First-principles data

1. CrSi₁₅Zr₄₈ (space group P1): DFT-LDA ρ 6.46 g/cm^3, energy above the convex hull of competing phases 37 meV per atom, density of states at the Fermi level 0.99 per eV per atom
2. AlNZr₂ MAX phase, compare: mixture: BEEF-vdW BEEF-vdW formation energy -1.056 eV atom⁻¹, standard deviation σ_BEEF of the formation energy E_f 0.131 eV atom⁻¹, spread of ΔE = E − E(competing-phase mixture) 32 meV per atom, share of ensemble functionals that energetically favor it over the mixture of competing phases 11 %
3. Ca₄LiNi (space group C2/c): r2SCAN+rVV10 ρ 2.00 g/cm^3, energy above the convex hull of competing phases 65 meV per atom, cohesive energy (E_coh) 2.54 eV atom⁻¹, density of states at the Fermi level 0.68 per eV per atom
4. double perovskite CoO₆ReSr₂: r2SCAN meta-GGA magnetic moment 0.0 μB/atom
5. Zn16Si7CO32 (space group Cm), (22-1) surface: r2SCAN meta-GGA surface energy per unit area 0.9 J/m2
6. Fe₃Mn₂O₂₄P₆W (space group R3): r2SCAN+U magnetic moment 0.1 μB/atom
7. AlCuZr₄ (space group I422), (332) facet: r2SCAN meta-GGA surface energy per unit area 1.8 J/m2
8. CuSi15B8P8 (space group C2): r2SCAN meta-GGA ρ 2.80 g/cm^3, energy above the convex hull of competing phases 116 meV per atom, cohesive energy (E_coh) 4.83 eV atom⁻¹, density of states at the Fermi level 0.12 per eV per atom
9. Ni₉O₁₀ (space group P1̄): r2SCAN+U+rVV10 bulk elastic modulus 195 GPa
10. CeTe2S (space group Cmcm), (010) surface: r2SCAN meta-GGA (remark: on (010), next to Te, at a higher saddle than the lowest, with the bond at 0.97 Å) transition-state energy E_TS for dissociative adsorption of H₂ (r²SCAN) 2.37 eV
11. MnNi₅ (space group Cmmm), neon interstitial: r2SCAN meta-GGA volume occupied by a single inserted Ne atom 22.3 Å^3, change in total magnetization of the cell upon insertion of one Ne atom 1.16 μB
12. tetragonal yttrium pyrogermanate: r2SCAN meta-GGA magnetic moment 0.0 μB/atom
13. tetragonal tungsten bronze Ba₃Nb₅O₁₅: r2SCAN+rVV10, for its lowest face surface energy 1.23 J/m2, workfunction ϕ 2.64 eV
14. HfTi2C2 (space group R-3m): r2SCAN meta-GGA ΔH_f -0.8 eV atom⁻¹
15. rock-salt PbTe (space group Fm-3m), start: r²SCAN: G₀W₀@r2SCAN smallest direct energy gap from single-shot GW with r²SCAN orbitals and eigenvalues 1.26 eV, minimum direct gap minus fundamental gap from G0W0 on top of r2SCAN 0.00 eV; vs measured: smallest direct gap 0.32 eV (rocksalt, 300 K, direct)
16. HfNTa₂ (space group P4/nmm), (001) facet: the study of adsorption in HSE06 (starting from r2SCAN's structures) ΔE_H* (HSE06) 0.052 eV